Simulation summary

DFT-PBE run on monoclinic Ba2LaNbO6 in C2/m, #12 finished: calculated band gap = 3.13 eV
DFT (LDA) run on monoclinic WMo3SeTe7 in Pm, #6, +2.4% biaxial strain in the (001) plane finished: density of states within about 0.4 eV of the Fermi level = 0.400 states/eV per atom